First-principles data

- regular near-interface Si–Si bond in SiO₂/Si(001) model 2, depth 1.9 Å in Si (interface 1), 2 O + 2 Si coordination: HSE06 (remark: one site in one model) shortest distance across the site, Si-Si (charge state +2) 2.68 Å